Simulation summary

Pt4PdZn5 (P4/mmm), (110) surface, 4.0 Å film; HSE06; workfunction: 4.7 eV
Al1 Au3 Pd1 (C2/m), V_Pd[0] center, periodic cell with 30 atoms; HSE06; N(E) within ~0.4 eV of EF: 0.260 states/eV per atom
Sc4Mn4SiGe3 (Pm); r2SCAN (remark: not the ground state); formation energy: -0.7 eV/atom
F5 Li2 Mn1 (C2/c); HSE06; calculated largest spacing between adjacent energy levels near the Fermi level: 4.233 eV; calculated HOMO-LUMO energy gap ΔEHL: 4.233 eV; highest spin moment of any atom: 3.471 μ_B
Mo2CSi (P-6m2); PBEsol; elastic Debye temperature θD: 645.7 K
V2 W1 (Fd-3m); HSE06; N(E) within ~0.4 eV of EF: 0.414 states/eV per atom
In3NP2 (Imm2), Si substituting for P, 1 in 10; r2SCAN+SOC (remark: doubtful: it includes the strain energy of another functional's geometry); ΔE_sub: 2.0 eV
Ti2In2AgAl3 (Pmmm); PBEsol; V/N: 17 Å^3/atom